Calculated properties

- VHfB4 (P6/mmm, no. 191): r2SCAN cell volume per atom 8.8 A^3/atom
- Pt5Cu4 (I4/mmm): r2SCAN shear modulus 71 GPa, Young's modulus 191 GPa
- SnSi23Se48(10-1) surface (C2, no. 5): r²SCAN+rVV10 specific surface energy 0.14 J/m2
- HoPtSb (F-43m): r2SCAN (remark: 4f levels left out) theoretical direct band gap 0.36 eV
- TlPm4Te3 (Cmmm): r²SCAN+rVV10 bulk elastic modulus 60 GPa
- ZnTiN2 (zinc titanium nitride) (Pna21, no. 33), temperature: 1000, phases: crystal: r²SCAN+rVV10 DFT-MD volume of the crystalline solid at 1000 K 12.11 A^3/atom
- InCaI3(041) surface (Cmcm, no. 63): r²SCAN+rVV10 (remark: perhaps lowered by a distortion) specific surface energy 0.23 J/m2
- OsSbTe (P21/c): HSE06 theoretical direct band gap 1.78 eV, theoretical SOC-corrected band gap 1.37 eV